First-principles data

According to PBEsol, at the excited state's structure, hexagonal LuYF6 [P-6] has a depth of the Ce³⁺ 5d level below the conduction band minimum of 1.47 eV.